Compound; Space group; System; Theory; Remark; Result
monoclinic BaTe4O9; C2/c; Te self-interstitial (Te_i); r²SCAN with HSE06 band edges; further charges may be stable; "unpaired electron count at charge +4 0.00; unpaired electron count at charge +2 0.00; unpaired electron count at charge +1 1; unpaired electron count at charge 0 0.00; unpaired electron count at charge -2 0.00; unpaired electron count at charge -4 0.00"
α-aluminium oxide; -; complex of an Al monovacancy and a F dopant on an O site (V_Al–F_O); r2SCAN; -; "(0/−1) acceptor level above the valence band 0.85 eV; (−1/−2) double acceptor level above the valence band 1.16 eV"
monoclinic MgGa2V3O8 (100); C2/m; terminated by MgVO4 over Ga, from the bulk band edges; r2SCAN; -; electron affinity χ 3.78 eV
Sr2V0.125Sn0.875O4; I4/mmm; random mixed crystal; r²SCAN+U; -; E_form -2.76 eV atom⁻¹
KAgHfTe2Se; P21/m; self-trapped hole; r²SCAN+rVV10; no self-trapped carrier was found; stabilisation energy of the self-trapped state 0.00 eV
monoclinic Ga2Si2O7 (100); P21/c; terminated by O over Ga, O and Si, from the bulk band edges; HSE06; -; ionization energy 9.93 eV
wolframite-type manganese(II) molybdate (110); P2/c; terminated by 2 O over MnMo, from the bulk band edges; HSE06; -; ionization energy 7.52 eV
MnCoRhGa; F-43m; (110) surface, ending in MnCoRhGa over MnCoRhGa; r2SCAN; -; average surface stress (f_xx + f_yy)/2 (positive in tension) 1.9 N/m